Calculated properties

Within r²SCAN+rVV10, Tl4GeSiSe6 (space group P1) is found to have an E above hull of 0.0 meV/atom, a cohesive energy of 3.36 eV/atom, a calculated density of 6.70 g/cm³ and a formation energy with SOC of -0.442 eV/atom.